Calculated properties

| formula | space group | case | functional | remark | result |
|---|---|---|---|---|---|
| ZrRu₃C | No. 221 | - | r²SCAN+SOC | The undoped crystal's own electrons and holes change the coefficient by 10 μV/K or more up to 10²¹ per cm³ at 300 K, up to 10²¹ at 600 K and up to 10²¹ at 900 K, and the second set's often at heavier doping and lower temperature too. Those values hang on the overlap, and on giving electrons and holes the same relaxation time. r2SCAN can close a real gap. HSE06 gives these bands no gap | 300 K intrinsic carrier concentration 4.4e+21 cm^-3; 600 K intrinsic carrier concentration 4.5e+21 cm^-3; 900 K intrinsic carrier concentration 4.6e+21 cm^-3 |
| α-As₂Te₃ | - | - | r²SCAN+SOC | The undoped crystal's own electrons and holes change the coefficient by 10 μV/K or more up to 10¹⁹ per cm³ at 600 K and up to 10²⁰ at 900 K, and the second set's often at heavier doping and lower temperature too. Those values, of which some even have their sign reversed, hang on the gap, and on giving electrons and holes the same relaxation time. r2SCAN usually makes a gap too narrow. HSE06 gives these bands a gap of 0.58 eV | relaxation-time-normalized electrical conductivity of the undoped crystal at 300 K 0.0011 ×10¹⁸ per Ω m s; relaxation-time-normalized electrical conductivity of the undoped crystal at 600 K 0.17 ×10¹⁸ per Ω m s; relaxation-time-normalized electrical conductivity of the undoped crystal at 900 K 1.2 ×10¹⁸ per Ω m s |
| CuP₃O₉ | No. 9 | - | r²SCAN and HSE06 | - | static dielectric constant ε_0 7.5 |
| BaFe2(P2O7)2 | C2/c | - | r²SCAN+U | - | highest phonon frequency ω_max 1242 cm⁻¹; mean vibrational frequency 494 cm⁻¹; Debye temperature Θ_D based on the mean phonon frequency ⟨ω⟩ 948 K; largest phonon DOS gap 162 cm⁻¹; ZPE 91.9 meV/atom; specific heat at constant volume at 298 K 0.571 J/g·K |
| LaAgO₃ | No. 57 | T/K = 300 | r2SCAN | - | κ_ph 7.5 W m-1 K-1; k_L (no isotope scattering) 7.5 W m-1 K-1; κ_ph with boundary scattering for 100 nm grains 4.1 W m-1 K-1; lattice thermal diffusivity α_L 3.3 mm²/s; isochoric heat capacity per unit volume 2.26 MJ/(m³ K); heat-capacity-weighted anharmonic linewidth (% of frequency) 1.9 |
| NaTl₃Cu₄Te₂O₁₂ | No. 12 | - | r2SCAN | - | root-mean-square displacement of sodium atoms along a at 298 K 0.113 Å; r.m.s. amplitude of vibration of sodium parallel to the b axis at 298 K 0.147 Å; Na c-axis RMS displacement at 298 K 0.111 Å; root-mean-square displacement of thallium atoms along a at 298 K 0.175 Å; r.m.s. amplitude of vibration of thallium parallel to the b axis at 298 K 0.211 Å; Tl c-axis RMS displacement at 298 K 0.186 Å |
| Zn₃Se₂S | No. 9 | free carriers (electrons) | HSE06+SOC | - | thermoelectric power (TEP) at 300 K with doping of 1e+18 per cubic centimetre -258 μV K⁻¹; thermoelectric power (TEP) at 300 K with doping of 1e+19 per cubic centimetre -96 μV K⁻¹; thermoelectric power (TEP) at 300 K with doping of 1e+20 per cubic centimetre -25 μV K⁻¹ |
| CoPt3O8 | R-3m | - | r²SCAN+rVV10 | - | average on-site harmonic force constant for cobalt 472 N/m; average on-site harmonic force constant for platinum 707 N/m; average on-site harmonic force constant for oxygen 273 N/m |
| Au₃NbTe₂Se₂ | No. 35 | free carriers (electrons) | r²SCAN+SOC | The undoped crystal's own electrons and holes change the coefficient by 10 μV/K or more up to 10¹⁸ per cm³ at 900 K, and the second set's often at heavier doping and lower temperature too. Those values hang on the gap, and on giving electrons and holes the same relaxation time. r2SCAN usually makes a gap too narrow. HSE06 gives these bands a gap of 1.46 eV | thermoelectric power (TEP) at 900 K with doping of 1e+18 per cubic centimetre -549 μV K⁻¹; thermoelectric power (TEP) at 900 K with doping of 1e+19 per cubic centimetre -535 μV K⁻¹; thermoelectric power (TEP) at 900 K with doping of 1e+20 per cubic centimetre -344 μV K⁻¹; thermoelectric power (TEP) at 900 K with doping of 1e+21 per cubic centimetre -168 μV K⁻¹ |
| CeFeGe₃ | No. 107 | - | r2SCAN | - | √⟨u²⟩ per Cartesian component for Ce at 298 K 0.083 Å; √⟨u²⟩ per Cartesian component for Fe at 298 K 0.071 Å; √⟨u²⟩ per Cartesian component for Ge at 298 K 0.088 Å |
| La₃AlS₆ | No. 36 | free carriers (electrons) | HSE06+SOC | - | maximum power factor divided by relaxation time at 300 K 6.1 ×10¹⁰ W/(m K² s); maximum power factor divided by relaxation time at 600 K 14 ×10¹⁰ W/(m K² s); maximum power factor divided by relaxation time at 900 K 19 ×10¹⁰ W/(m K² s) |
| altaite (PbTe) | - | Pb 4f7/2 core level | HSE06 | - | electron binding energy with the valence band edge E_v taken as zero 135.78 eV |
| rock-salt ScSe | Fm-3m | at 300 K | r2SCAN | - | phonon frequency below which 50% of the heat is carried 84 cm⁻¹; phonon frequency below which 90% of the heat is carried 195 cm⁻¹ |
| ZnTe | No. 63 | - | r²SCAN+SOC | The undoped crystal's own electrons and holes change the coefficient by 10 μV/K or more up to 10²¹ per cm³ at 300 K, up to 10²¹ at 600 K and up to 10²¹ at 900 K, and the second set's often at heavier doping and lower temperature too. Those values hang on the overlap, and on giving electrons and holes the same relaxation time. r2SCAN can close a real gap | thermopower S (undoped, c direction, 300 K) 11 μV K⁻¹; thermopower S (undoped, c direction, 600 K) 21 μV K⁻¹; thermopower S (undoped, c direction, 900 K) 27 μV K⁻¹ |
| Nb₃S₂ | No. 139 | - | r2SCAN | - | maximum phonon energy 42 meV |
| orthorhombic YPdAl | - | - | r2SCAN | - | T_c using a Morel–Anderson pseudopotential μ* of 0.10 0.35 K; T_c using a Morel–Anderson pseudopotential μ* of 0.16 0.00 K |
| MgCr5S8 | I-4m2 | at 300 K | r2SCAN | - | a-axis phonon thermal conductivity κ_ph 13 W m-1 K-1; b-direction phonon thermal conductivity k_ph 13 W m-1 K-1; lattice thermal conductivity along the c axis 10 W m-1 K-1 |
| BaLa2Se4 | Pnma | - | r²SCAN+rVV10 | - | vibrational Helmholtz free energy at 50 K 20 meV/atom; vibrational Helmholtz free energy at 100 K 14 meV/atom; vibrational Helmholtz free energy at 200 K -13 meV/atom; vibrational Helmholtz free energy at 298 K -51 meV/atom; vibrational Helmholtz free energy at 600 K -213 meV/atom; vibrational Helmholtz free energy at 1000 K -488 meV/atom |
| chalcopyrite MgSnP₂ | - | - | r2SCAN | - | clamped-ion dielectric permittivity ε(∞) 8.13; ε_ionic 2.53; n 2.85; optical anisotropy Δn 0.102; reflectance in the transparent region below the gap 0.231; electronic polarizability volume 16.8 Å³ per formula unit |
| BaSrMgSbAs | No. 36 | T/K = 300 | r²SCAN+rVV10 | - | third-order force as a percentage of the second-order force for classical thermal displacements 18; Γ_4ph as a percentage of Γ_total for heat-carrying phonons 5; percentage of κ_lat carried by phonon coherences 4 |
| SrAl₂Sb₂O₇ | No. 155 | T/K = 600 | r2SCAN | - | κ_L ∥ a (within one 100 nm grain) 1.8 W m-1 K-1; intragranular κ_lat along the b axis (grain size 100 nm) 1.8 W m-1 K-1; c-axis κ_ph within one 100 nm crystallite 1.4 W m-1 K-1 |
| Na2GeTeO6 | P-31c | holes | r²SCAN+SOC | The holes are so heavy that they may hop rather than move in bands, which the calculation assumes | thermoelectric power (TEP) at 300 K with doping of 1e+18 per cubic centimetre 876 μV K⁻¹; thermoelectric power (TEP) at 300 K with doping of 1e+19 per cubic centimetre 678 μV K⁻¹; thermoelectric power (TEP) at 300 K with doping of 1e+20 per cubic centimetre 480 μV K⁻¹; thermoelectric power (TEP) at 300 K with doping of 1e+21 per cubic centimetre 281 μV K⁻¹ |
| Cd₂Si₂AsP₃ | No. 5 | hole transport | HSE06+SOC | - | thermoelectric power (TEP) at 300 K with doping of 1e+18 per cubic centimetre 393 μV K⁻¹; thermoelectric power (TEP) at 300 K with doping of 1e+19 per cubic centimetre 218 μV K⁻¹; thermoelectric power (TEP) at 300 K with doping of 1e+20 per cubic centimetre 123 μV K⁻¹; thermoelectric power (TEP) at 300 K with doping of 1e+21 per cubic centimetre 78 μV K⁻¹ |
| ZrWMoO₈ | No. 156 | - | r2SCAN | - | ordinary refractive index 1.998; n_c 1.850 |